First-principles data

compound & symmetry & case & functional & remark & result \\
\hline
planar-constrained hexagonal h-GaN with 8.33% of the cations replaced by Zn and 8.33% by Si & - & stress-free, one quasi-random Ga40Zn4Si4N48 cell & r²SCAN+rVV10 & not checked against measurements & unit-cell dimension a 3.291 Å; unit-cell parameter c 4.651 Å \\
silicon (100)-(2×1) with a single chlorine on each dimer atom & - & etch step (*Si)SiCl3 + *Si-Cl → *Si-*Si + SiCl4(g), where the two that stay were already bonded before the step (SiCl4 leaving, with a neighbour's Cl; once the site has reacted with 2 HCl), 1.18 nm² cell & transition-state theory on rev-vdW-DF2//r²SCAN+rVV10 & r2SCAN+rVV10 missed its lab check on barriers; includes the strain of a crowded layer & lg(k/s⁻¹) for passage over the barrier at 25 °C -8.4; lg(k/s⁻¹) for passage over the barrier at 250 °C 1.0; lg(k/s⁻¹) for passage over the barrier at 600 °C 6.1 \\
Ta(CH3O)5(NH3) adsorbed on N-terminated ε-TaN(10-11) & - & - & rev-vdW-DF2 & - & Bader charge on the adsorbate (net) -0.56 e; ΔΦ_ads at an area of 1.96 nm² per adsorbate -0.80 eV; largest harmonic frequency of the adsorbed species 3452 1/cm \\
rutile SnO₂ & P4₂/mnm & Ni_Sn defect, neutral, 1e20 defects/cm³ & r²SCAN + T-matrix and Boltzmann transport & this method missed its lab check & κL (⊥ c, 300 K) 34.4 W/m-K; lattice thermal conductivity along the c axis at 300 K 48.0 W/m-K \\
AlN(0001̄) surface with hydrogen adatoms & - & reaction In(CH3)3(g) + H* → In(CH3)2* + CH4(g) (exchange with a surface group; the molecule's C atom bonds to the surface group's H atom, and the rest of the molecule stays on the surface) at a surface N atom, H on three top atoms in four, 1.00 nm² cell & transition-state theory on HSE06-D3(BJ)//r²SCAN+rVV10 & not checked against measurements & lg(r/s⁻¹) per free surface site, gas → TS, 1 Torr, 1100 °C 2.3; lg(r/s⁻¹) per free surface site, gas → TS, 1 Torr, 1350 °C 2.1; lg(r/s⁻¹) per free surface site, gas → TS, 1 Torr, 1600 °C 2.0; log10 k_ads→TS (k in s⁻¹) at 1100 °C 9.0; log10 k_ads→TS (k in s⁻¹) at 1350 °C 9.8; log10 k_ads→TS (k in s⁻¹) at 1600 °C 10.4 \\
Rh & Fm3̄m & impurity-diffusion jump of one tantalum atom into a neighboring rhodium vacancy, 2.69 Å jump with fractional vector 0, 0.5, 0.5 & RPBE & not checked against measurements & activation barrier for the jump 1.59 eV \\
rhombohedral BaTiO₃ & R3m & Cᵢ defect & DD-RSH-CAM & a lower state may be missing; this method missed its lab check & (4+/2+) transition level above the valence band 3.55 eV; (4+/2+) transition level below the conduction band 1.75 eV; (2+/1−) transition level above the valence band 3.98 eV; (2+/1−) transition level below the conduction band 1.32 eV; (1−/2−) double acceptor level above the valence band 4.26 eV; (1−/2−) double acceptor level below the conduction band 1.05 eV \\
dissociative ionization of gaseous IrF(NH₂) into Ir(NH₂) + F⁺ + 2 e⁻ by electron impact & - & - & CCSD(T)//ωB97X-D3(BJ) & not checked against measurements; a ground state's spin is unsure & 0 K thermochemical threshold energy 22.08 eV \\
gaseous CHFBr2 & - & name: dibromofluoromethane & binary-encounter-Bethe (BEB) theory on Hartree-Fock orbitals with an ωB97M-V threshold & not checked against measurements & σ_max (total electron-impact ionization) 10.2 Å²; position of the maximum in the electron ionisation cross-section 73 eV \\
SiBr₃I(ads) → SiBr₂I(ads) + Br(ads) on hexagonal MoSi₂(101̄1) (Si termination) & - & - & RPBE//rev-vdW-DF2 & the surface itself rearranges; the reactant is unbound in this method, so this means little & barrier height from the adsorbed reactant to the transition state 0.81 eV \\
an isolated pair of neutral Co and Os atoms & - & lowest electronic state found & scalar-relativistic r²SCAN & - & E_HOMO at R = 1.4 Å -4.08 eV; E_HOMO at R = 1.5 Å -4.50 eV; E_HOMO at R = 1.6 Å -4.55 eV; E_HOMO at R = 1.8 Å -4.68 eV; E_HOMO at R = 2 Å -4.07 eV \\
interstitial Cu in amorphous Ta₃N₅ & - & charge +1, mean over cells & r2SCAN meta-GGA & a learned potential made the glass & QTAIM charge of Cu at the transition state of migration 0.61 e; M_tot (migration transition state) 0 Bohr magnetons; dNN(Cu) at the migration transition state 1.93 Å; deformation energy of the glass at the diffusion transition state 1.54 eV \\
isolated system of one neutral beryllium atom and one neutral palladium atom & - & lowest electronic state found, head-on collision, by centre-of-mass energy & scalar-relativistic LDA & not checked against measurements & minimum interatomic separation R_min in a collision at 1000 eV 0.3573 Å; minimum interatomic separation R_min in a collision at 3000 eV 0.2205 Å \\
isolated system of one neutral phosphorus atom and one neutral germanium atom & - & lowest electronic state found, classical scattering by the repulsive part of the potential, by centre-of-mass energy & scalar-relativistic Hartree-Fock & not checked against measurements & elastic momentum-transfer cross section Qm at 100 eV 3.32 Å²; elastic momentum-transfer cross section Qm at 300 eV 1.90 Å²; elastic momentum-transfer cross section Qm at 1000 eV 0.978 Å²; elastic momentum-transfer cross section Qm at 3000 eV 0.457 Å² \\
bare Cu(111) & - & reaction Ru(EtCp)2 → C14H17Ru* + H* (by C-H scission; Ru(EtCp)2 = bis(ethylcyclopentadienyl)ruthenium) at a full inhibitor layer of trichloro(propyl)silane (bound by Si(nPr)Cl3 → SiC3H7Cl2* + Cl*; 2.0 per nm²), 1.48 nm² cell & rev-vdW-DF2//r²SCAN+rVV10 & not checked against measurements; an unconfirmed saddle; the inhibitors move aside, over an unknown barrier & ETS − E(separated reactants) 0.72 eV; ΔE‡ (from the adsorbed state) 1.52 eV; transition-state energy difference between the inhibited and uninhibited surfaces (inhibited − uninhibited, each at its best site) 0.38 eV \\
bixbyite In₂O₃ & - & Cr_In defect, C2-symmetric In site, charge +1, 2 unpaired electrons, no free-carrier scattering & PBEsol (partly with r²SCAN force constants) + T-matrix and Boltzmann transport & the same calculation in r2SCAN missed its lab check on dopants that give free carriers; the defect's scattering is probably a little low; leaves out scattering by the defect's spin or reorientation & lattice thermal conductivity at 300 K for a defect concentration of 1 × 10¹⁷ cm⁻³ 12.8 W/m-K; phonon thermal conductivity at 300 K and a defect density of 1 × 10¹⁸ cm⁻³ 12.8 W/m-K; phononic thermal conductivity at 300 K with 1 × 10¹⁹ defects per cubic centimetre 12.7 W/m-K; lattice thermal conductivity at 300 K for a defect concentration of 1 × 10²⁰ cm⁻³ 11.9 W/m-K; lattice thermal conductivity at 300 K for a defect concentration of 1 × 10²¹ cm⁻³ 8.79 W/m-K \\
YAl₃N₄ (yttrium aluminum nitride) & Cm & Sb_Y defect, an ordered alloy & DD-RSH-CAM & a further charge may be stable & q_max (stable charge states) 2 e; lower limit of the stable charge states 0.00 e \\
Cd-doped orthorhombic Pbcn HfO₂ with 6.25% of cation sites doped and charge-compensating O vacancies on 3.12% of O sites & - & stress-free, one quasi-random Hf30Cd2O62 cell & r²SCAN+rVV10 & - & cell volume normalized per cation site 36.69 Å³ \\
fluorinated (1̄11) surface of monoclinic HfO₂ with 18.3 F atoms per nm² & - & surface Hf atom (bonded to 3 O and 4 F, and to O of the adsorbate; 2.1 Å below the adsorbate-free surface's top heavy atom) beside intact adsorbed MoO2Cl2, coverage 0.76 per nm² & PBEsol ΔSCF on r²SCAN+rVV10 geometries & its lab check passed, but had no case like this; the surface is metastable, as it has a lower form; a bond of the surface opens; less sure for a transition metal in a compound & Hf 4f7/2 BE shift from the substrate signal 0.86 eV \\
gaseous triisobutylaluminium (Al(iBu)3) & - & Al atom (bonded to 3 C), isolated molecule & r²SCAN on r²SCAN+rVV10 geometries & - & ground-state partial charge on Al from Bader analysis 2.22 e; Bader charge of Al with the core hole (hole charge included) 2.20 e \\
non-crystalline In-Ga oxide of metal composition In:Ga = 2:1 & - & O atom (bonded to 3 In; 3.03 Å from the defect) at an O vacancy (charge +2; the missing O was bonded to 1 In and 2 Ga; nearest metals Ga at 2.1 Å, In at 2.4 Å, Ga at 2.6 Å, In at 3.3 Å and In at 3.3 Å) & r2SCAN meta-GGA & not checked against measurements; a learned potential made the glass; without the cell's charged background, about 0.2 eV higher per unit of positive charge; with the core hole its sign may differ & initial-state chemical shift of the O 1s binding energy from its mean in the defect-free film -0.08 eV; defect-induced initial-state shift in the O 1s binding energy of the same atom 0.33 eV \\
hydroxylated tetragonal SrTiO3(001), SrO-ended, with 3.3 OH that bridge two Sr and 3.3 lattice OH per nm² & - & etch step *Sr + *OH + HCl(g) → *Sr-Cl + H2O(g) (HCl turning OH into H2O, with its Cl going to Sr), 1.21 nm² cell & RPBE//r²SCAN+rVV10 & not checked against measurements; a better way to the gas may need less; no saddle was found; the surface is metastable, as it has a lower form & maximum energy climb along the path through desorption, from any state to a later one 0.67 eV \\
the gas-phase dissociative electron attachment e⁻ + AlH2(OSiMe3) → AlH(OSiMe3) + H⁻ & - & - & CCSD(T)//ωB97X-D3(BJ) & not checked against measurements & 0 K thermochemical threshold energy 2.87 eV \\
CN⁻ + Cl dissociation channel of electron attachment to an isolated ClCN molecule & - & parent molecule: cyanogen chloride & r²SCAN-D4//ωB97X-D3(BJ) & not checked against measurements & 0 K thermochemical threshold energy 0.66 eV \\
W_Ta substitutional defect in amorphous Ru₅₀Ta₅₀ & - & mean over sites & r2SCAN meta-GGA & a learned potential made the glass & QTAIM charge of W 0.26 e; VB(W) 16.6 Å³; magnetic moment of W 0.0 Bohr magnetons; shortest interatomic distance from W 2.59 Å \\
the reaction chain-C6* → CCCC* + C2* on Ru/Si-terminated CsCl-type RuSi(110) & - & chain-C6: a chain of bare carbon atoms & r²SCAN+rVV10//rev-vdW-DF2 & the same calculation in rev-vdW-DF2 missed its lab check; the surface itself rearranges; a much lower path may exist & barrier height from the adsorbed reactant to the transition state 1.87 eV \\
clean (0001) surface of ruthenium & - & band of the antisymmetric deformation of CH3 bonded to three Ru (the lower in wavenumber of 2 such; one mode per cell) at the reacting site before the step Me* + H* → CH4 (earlier: CH4 dissociates at a bond to H), 1.0 nm² cell & r²SCAN+rVV10 & not checked against measurements & IIR per cell (E ⊥ surface) 0.1 km/mol \\
net ALD reaction WCl₆(g) + 5/3 Si₃H₈(g) → WSi₂(s) + 20/3 H₂(g) + 3 SiCl₂(g) & - & - & RPBE//rev-vdW-DF2 & this method missed its lab check, putting depositions too far uphill & electronic energy change of the reaction, ΔE -0.76 eV; free energy change of the reaction at 200 °C, 1 bar of each gas -5.19 eV; free energy change of the reaction at 300 °C, 1 bar of each gas -6.02 eV; free energy change of the reaction at 400 °C, 1 bar of each gas -6.85 eV \\
a-InGaZnO₄ model prepared by cooling at 3 K/ps & - & O atom (neighbours Ga at 1.89 Å (which has 4 O), Zn at 1.96 Å (4 O), Zn at 2.02 Å (4 O), Ga at 2.09 Å (3 O); 3.23 Å from the defect) at an O vacancy holding one H (charge -1; as H on metal; the missing O was bonded to 2 Ga and 1 Zn; nearest metals Ga at 1.6 Å, Zn at 1.7 Å, Ga at 2.1 Å, Ga at 3.1 Å and Zn at 3.5 Å) & LAK on r²SCAN geometries & such values missed their lab check; a learned potential made the glass; it may ionize in a larger cell; metals trap two of the electrons, and in HSE06 such forms are almost never as stable as charge +1; the sign means little, as η is near 1 & oxygen-17 quadrupolar coupling C_Q 2.77 MHz; EFG tensor asymmetry 0.95 \\
one Cl atom filling a monovacancy 4.5 Å beneath the Pd(111) surface & - & - & RPBE on rescaled rev-vdW-DF2 geometries & the same calculation in rev-vdW-DF2 missed its lab check on pure metals & incorporation energy of Cl in place of Pd (Cl supplied by gaseous HCl minus ½ H₂, displaced atom going to crystalline Pd) 2.55 eV \\
abstraction reaction SiHCl₃ + NH₂ → SiCl₃ + NH₃ in the gas phase & - & - & transition-state theory with Eckart tunneling on PW6B95-D3(BJ)//ωB97X-D3(BJ) & - & log₁₀[k∞(100 °C)/(cm³ molec⁻¹ s⁻¹)] -13.4; log₁₀[k∞(200 °C)/(cm³ molec⁻¹ s⁻¹)] -13.2; log₁₀[k∞(300 °C)/(cm³ molec⁻¹ s⁻¹)] -13.1; log₁₀[k∞(400 °C)/(cm³ molec⁻¹ s⁻¹)] -12.9 \\
beta-Si₃N₄ & - & C_Si–Hᵢ, in its lowest form at each charge & HSE06 hybrid DFT & not checked against measurements & lowest principal elastic dipole moment at charge -1 and EF = Ev (positive sign: defect expands the lattice) -16.0 eV; second-largest principal value of the elastic dipole tensor Pij at q = -1 with the Fermi level at the valence band edge (positive sign for expansion) -5.0 eV; largest principal value of the elastic dipole tensor in charge state -1 with the Fermi level at the VBM (positive for lattice expansion) 5.0 eV \\